Within B2GP-PLYP-D3(BJ)//ωB97X-D3(BJ), the dissociation of gaseous V(CF3)Cl3 into VCl3 and CF3 (remark: not checked against measurements) is found to have a ΔE_diss(0 K) of 1.75 eV.
Within HSE06 on r²SCAN geometries, an O atom (bonded to 1 In and 3 Zn; 3.90 Å from the defect) at interstitial H (charge -1; as H on metal; nearest metals Zn at 1.7 Å, In at 1.9 Å, Zn at 2.6 Å, Zn at 2.8 Å and Zn at 3.2 Å) in indium zinc oxide (amorphous, 1 In per 3 Zn) (remark: such values missed their lab check; a learned potential made the glass; usually not the lowest form at this charge) is found to have a ¹⁷O quadrupole coupling C_Q (eQV_zz/h) of 1.70 MHz.
the scandium–zinc neutral-atom pair in isolation (lowest electronic state found, head-on collision, vs. center-of-mass energy) was studied in scalar-relativistic ωB97M-V (remark: not checked against measurements), where its minimum approach distance at an energy of 1000 eV equals 0.519 Å and its minimum approach distance at an energy of 3000 eV equals 0.3537 Å.
Yttrium-site titanium (Ti_Y) in C-type Y2O3 (at the 8a Wyckoff position with 6 O nearest neighbours, average distance 2.28 Å) was studied in DFT (r2SCAN), where its shortest Ti–O separation, defect charge -1 equals 2.24 Å and its distance of the Ti atom from the lattice site, charge -1 equals 0.02 Å.
N2 adsorbed on Si/Ti-terminated C54-TiSi2(131) (axes a < b < c) was studied in rev-vdW-DF2 (remark: this method missed its lab check), where its energy of adsorption (negative = exothermic) equals -0.82 eV and its formation energy referenced to gas-phase NH3 and H2 equals 0.86 eV.
a (100) superlattice of rutile TiO2 and GeO2 (5 and 1 cation planes in turn, stress-free, space group P2/m, the ideal rutile cell's axes) was studied in DFT (LDA) (remark: the same calculation in PBEsol on the r2SCAN+rVV10 structure missed its lab check), where its optical dielectric constant along the a axis equals 6.66, its relative permittivity at optical frequencies for E ∥ b equals 6.74 and its ε∞ along c equals 8.18.
N on O's site in amorphous InGaZnO4 (cooled at 270 K/ps) (at an O site originally bonded to Ga at 1.87 Å, Zn at 2.03 Å, Zn at 2.05 Å, In at 2.26 Å) was studied in HSE06 (relaxed in HSE06) (remark: a learned potential made the glass; not checked against measurements, and a related check on crystals missed; one site in one model), where its effective two-electron correlation energy (U_eff) equals -1.00 eV.
*Ru(CH2CHCHCH2) → *Ru(CH2CHCHCH) + *H over Ru(10-11) was studied in rev-vdW-DF2 (remark: this method missed its lab check), where its reaction barrier measured from the adsorbed reactant equals 0.30 eV.
Within DFT (r2SCAN), Ni solute atom at the [001] symmetric tilt Σ5 (310) grain boundary in face-centred cubic Cu (one solute per 0.81 nm² of boundary area) (remark: not checked against measurements) is found to have an E_seg^FS (substitutional site in bulk Cu → most stable site on either fracture surface, negative = bound) of -0.01 eV.
Within transition-state theory on ωB97M-V//r²SCAN+rVV10, (cyclopentadienyl)tris(dimethylamido)hafnium adsorbed on a full inhibitor layer of 2,2,6,6-tetramethyl-3,5-heptanedione (enol) (bound by Hthd + OH* → C11H19O2* + H2O; 1.7 per nm²), less one molecule per cell, on OH-terminated amorphous HfO2 (6.7 OH nm⁻²) (1.19 nm² periodic slab, gas held at 10 Pa) (remark: not checked against measurements; one patch of a glass that a learned potential made; with estimated vibrations) is found to have a base-10 logarithm of the equilibrium fractional coverage of the intact adsorbate at 250 °C, without reactions of -3.4.
Within r²SCAN+rVV10, the reaction HfCp2Me2 → C12H15Hf* + H* (by C-H scission; HfCp2Me2 = bis(cyclopentadienyl)dimethylhafnium) on bare Pt(111) (1.07 nm² cell) (remark: not checked against measurements; its electronic state is in doubt) is found to have a ΔE_rxn (separated reactants → adsorbed products) of -2.71 eV.
An O atom (bonded to 2 Al at 1.76 to 1.91 Å and 1 In at 2.11 Å; 0.9 Å into the amorphous Al2O3 from the interface) in a stack of a-Al2O3/a-InGa3Zn2O8 stack was studied in r²SCAN ΔSCF on HSE06 geometries (remark: atoms' shifts narrowly missed their lab check; one small model of the interface; includes this model's interface dipole), where its O 1s BE shift (reference: mean peak position inside the amorphous InGa3Zn2O8 film) equals -0.17 eV.